We ran HSE06 on a neutral Pd interstitial in MgPd4As2 (P1) (28-atom cell, from the pure elements) (remark: doubtful: it includes the strain energy of another functional's geometry) and found that its ΔE$_f$ is 0.04 eV.
When substitutional W on the Y site in cubic YB$_6$ (Pm$\bar{3}$m) (1 in 4) is calculated with PBEsol, the ΔE$_{sub}$ is 5.66 eV.